DFT results

InGaZnO₄ in P2/m, No. 10, defect pair of a Ga vacancy and a H interstitial defect, cation-ordered cell, M = 1 μB at charge -1, M = 0 μB at charge -2 by r2SCAN (remark: one charge is never the lowest (negative U); this method missed its lab check) -> (2−/1−) defect level above the top of the valence band 0.71 eV, (2−/1−) defect level below the bottom of the conduction band 1.08 eV
Ti substituting for Si at the (011) twin boundary in MnP-type NiSi, one solute atom per 0.66 nm² by RPBE (remark: not checked against measurements) -> free-surface minus interface segregation energy per solute atom (Rice-Wang, negative = embrittling), with the most stable site on either fracture surface -0.22 eV
dissociation of adsorbed MoOBr₄ into adsorbed MoOBr₃ and Br on Mo(111) by harmonic transition-state theory on rev-vdW-DF2 (remark: this method missed its lab check on barriers; no saddle, as the path falls straight to the products; a reactant or product has no intact minimum; further bonds break past the saddle) -> log10 of the reverse rate constant in s⁻¹ at 300 °C, per site at unit coverages 10.1
Ru(0001) with one hcp-bound O atom per four top-layer Ru atoms (2×2 periodicity), surface Ru atom (bonded to 9 Ru, and to 2 C of the adsorbate; 1.1 Å below the adsorbate-free surface's top heavy atom; one of 2 alike) beside intact adsorbed benzaldehyde, θ = 0.99 nm⁻² by RPBE ΔSCF on r²SCAN+rVV10 geometries (remark: its lab check passed, but had no case like this; a bond of the surface opens) -> Ru 3d5/2 core-level binding energy relative to EF (calibrated against one experimental peak) 279.60 eV, ruthenium 3d5/2 core-electron binding energy shift (ΔCEBE) from the same level in the substrate -0.40 eV
reaction H₂O₂ + Ga(OH)₂(SbH₂)(H₂O) → H₂O + Ga(OH)₂(OSbH₂)(H₂O) in aqueous solution, 1 M undissociated species in pure water, implicit solvent only by r²SCAN-D4/SMD//B3LYP-D4 (remark: checked against only a few measurements) -> Gibbs free energy change for the reaction at 25 °C -337.3 kJ mol⁻¹
Sc at the Σ5 (210)[001] symmetric tilt grain boundary in fcc Cu, 1.17 solute atoms per nm² by RPBE (remark: the same calculation in r2SCAN missed its lab check) -> segregation energy at the most stable site, relative to the most stable site in bulk Cu (negative = bound) -0.74 eV
amorphous In-Ga-Zn-O (In:Ga:Zn = 1:1:2), O atom (bonded to 1 Ga and 2 Zn; 3.94 Å from the defect) at an O vacancy holding one H (charge +1; as H on metal; the missing O was bonded to 2 In and 2 Zn; nearest metals Zn at 1.8 Å, In at 2.1 Å, In at 2.3 Å, Zn at 2.5 Å and In at 3.1 Å) by HSE06 on r²SCAN geometries (remark: such values missed their lab check; a learned potential made the glass; the sign means little, as η is near 1) -> ¹⁷O quadrupole coupling constant (C_Q) 4.72 MHz
amorphous In-Ga-Zn oxide (In:Ga:Zn = 4:2:3), Ga atom (bonded to 4 O at 1.80 to 1.86 Å), defect-free, quenched sample 5 by r2SCAN (remark: such values missed their lab check; a learned potential made the glass) -> ⁷¹Ga quadrupole coupling C_Q (eQV_zz/h) 10.0 MHz, electric field gradient asymmetry parameter 0.37
wurtzite AlN in P6₃mc, No. 186, interstitial Al, lowest-energy configuration for each charge state by HSE06 (remark: not checked against measurements) -> thermodynamic transition level ε(+1/0) relative to the valence band maximum at a hydrostatic volumetric strain of -1.5% 5.061 eV, thermodynamic transition level ε(+1/0) relative to the valence band maximum at a hydrostatic volumetric strain of +1.5% 4.990 eV, ε(+1/0) − E_VBM at -2% biaxial (001) strain 5.130 eV, ε(+1/0) − E_VBM at +2% biaxial (001) strain 4.888 eV, thermodynamic transition level (+1/0) relative to the valence band maximum, uniaxial stress along [100] giving -1% strain, energetically preferred orientation 5.060 eV, thermodynamic transition level (+1/0) relative to the valence band maximum, uniaxial stress along [100] giving +1% strain, energetically preferred orientation 5.019 eV
gaseous AsH2(OMe), name: methoxyarsine by ωB97M-V//ωB97X-D3(BJ) -> As 4p AO contribution to the ionized MO (vertical ionization) 62 %, H 1s AO contribution to the ionized MO (vertical ionization) 15 %, As 4s AO contribution to the ionized MO (vertical ionization) 15 %, root-mean-square radius of the orbital emptied on vertical ionisation 1.6 Å
acetylacetone (enol) adsorbed on bare α-quartz SiO2(0001), closed by siloxane bridges, adsorbed as the whole molecule, 0.70 per square nanometre by ωB97M-V//r²SCAN+rVV10 (remark: not checked against measurements) -> E_slab+ads − E_slab − E_ads,free -0.56 eV
wurtzite BeO, Co interstitial defect by r²SCAN with HSE06 band edges (remark: a lower state may be missing; less sure for a partly filled d or f shell; the host's gap may be too narrow) -> (0/1+) defect level above the top of the valence band 6.50 eV, donor ionization energy (0/1+) 3.07 eV, acceptor ionization energy (1−/0) 7.05 eV, (1−/0) defect level below the bottom of the conduction band 2.51 eV
the gas-phase reaction Hf(CH3)2Cp2 → Hf(CH2)Cp2 + CH4 by transition-state theory on ωB97M-V//PBE0-D3(BJ) with Lindemann falloff (remark: this method missed its lab check on main-group rates) -> log10 of the rate constant in s⁻¹ at 300 °C in 100 Pa of N₂ -5.1
cubic GaP, Al-on-Ga substitution, neutral point defects, number density 1·10²⁰ cm⁻³ by r²SCAN + T-matrix and Boltzmann transport (remark: this method missed its lab check) -> lattice thermal conductivity κL at 300 K in the mass-only approximation for defect scattering 78.3 W/m-K, LTC at 300 K with the defect modelled solely by changes in interatomic force constants 102 W/m-K
gaseous SeHMe, name: hydrido(methyl)selenium by B2GP-PLYP-D3(BJ)//ωB97X-D3(BJ) (remark: not checked against measurements; not a one-electron transition, so may not be a spectrum's first strong band; the ion is at best metastable) -> VDE of the anionic complex of weakly interacting fragments 1.99 eV
4H-SiC, In-on-Si substitution, 4H polytype, charge 0, spin 1/2, on the hexagonal site of Si, about C1 symmetry, nucleus: Si with 4 C at 1.86 to 1.90 Å, 1.86 Å from the atom with the most spin by DD-PBE0 on HSE06 geometries (remark: the isotropic part lacks core polarization) -> isotropic part of the ²⁹Si hyperfine tensor 22.8 MHz, b(²⁹Si) (A∥ = a + 2b) -2.41 MHz
amorphous GaZnO_x (Ga/Zn = 5/1), Ga atom (neighbours O at 1.86, 1.86, 1.88 and 1.89 Å; nearest metal Ga at 3.09 Å; 4.24 Å from the defect) at an O vacancy (charge +1; the missing O was bonded to 2 Ga and 2 Zn; nearest metals Ga at 1.8 Å, Zn at 2.0 Å, Zn at 2.2 Å, Ga at 2.3 Å and Ga at 3.2 Å) by HSE06 on r²SCAN geometries (remark: a learned potential made the glass; this form is never the stable one in HSE06) -> atomic s spin population ρs in the PAW sphere 0.004 electrons, p-orbital spin population in the atom's PAW sphere 0.002 electrons, atomic d spin population ρd within the PAW radius 0.001 electrons
wurtzite Al₀.₆₇Sc₀.₃₃N(0001) capacitor with shorted TiN(001) electrodes, 8-cation-layer film, minority cations ordered in zigzag chains, NaCl-type TiN electrodes strained to the film's lattice, monodomain, sharp interfaces by HSE06 band edges on the r²SCAN+rVV10 line-up (remark: this method missed its lab check; the electrode is strained by up to 5.6%; a band edge is near the Fermi level in r2SCAN+rVV10, so carriers may spill into the film) -> electron injection barrier at the electrode from which the polarization points away 1.47 eV, Schottky barrier for electrons ΦBn (P toward the contact) 0.42 eV, hole Schottky barrier height with polarization pointing away from the interface 2.45 eV, hole injection barrier at the electrode to which the polarization points 3.49 eV
single Cl dopant replacing a host atom 3.7 Å under the Rh(100) surface by RPBE on rescaled rev-vdW-DF2 geometries (remark: the same calculation in rev-vdW-DF2 missed its lab check on pure metals) -> E_sub (Cl from HCl(g) − ½H₂(g), Rh to Rh(s)) 3.89 eV
isolated neutral Br–Sn atom pair, head-on impact, CM-frame energies, lowest electronic state obtained by scalar-relativistic CCSD(T) (remark: not checked against measurements) -> distance of closest approach r0 at E = 1000 eV 0.673 Å, distance of closest approach r0 at E = 3000 eV 0.4743 Å
polar orthorhombic (Pca21) HfO2 with Te on 3.12% of the cation sites, stress-free, one quasi-random Hf31TeO64 cell, uniform polarization reversal with the polar and spacer layers swapping roles by r²SCAN+rVV10 (remark: not checked against measurements) -> ΔEsw (switching barrier) 89.5 meV per formula unit, energy of the switched state relative to the initial state, with the dopant sites unchanged 0.0 meV per formula unit, c-axis spontaneous polarization, half the polarization change on switching 51.8 μC cm⁻²
B substituting for Si at the coincidence interface of C54 TiSi2(001) with Si-terminated 3C-SiC(111), 1 solute atom/0.59 nm², supercell matching 3:7 surface cells, rotation θ = 10.7°, ε(SiC) = 1.6%, 1%, with a < b < c by r2SCAN (remark: this method missed its lab check; an idealized interface, with no sites tried inside the SiC) -> free-surface minus interface segregation energy per solute atom (Rice-Wang, negative = embrittling), with the solute on the TiSi₂ fracture surface -0.71 eV, change in ideal work of separation per unit area on solute segregation, solute remaining on the TiSi₂ surface -0.19 J/m2
2H-WSe₂, F-on-Se substitution by HSE06 (remark: this method missed its lab check on levels) -> ZPL position for electron capture by a center of charge +1 0.79 eV
amorphous In-Ga-Zn-O (In:Ga:Zn = 1:3:2), Ga atom (bonded to 5 O; to 4 O without the defect; 2.36 Å from the defect) at interstitial H (charge -1; as a hydroxyl; nearest metals Ga at 2.4 Å, Zn at 2.6 Å, In at 3.0 Å, Ga at 3.1 Å and Zn at 3.3 Å) by LAK on r²SCAN geometries (remark: such values missed their lab check; a learned potential made the glass; metals trap two of the electrons, and in HSE06 such forms are almost never as stable as charge +1; includes a lasting rearrangement of the glass) -> ⁷¹Ga quadrupole coupling C_Q (eQV_zz/h) 15.2 MHz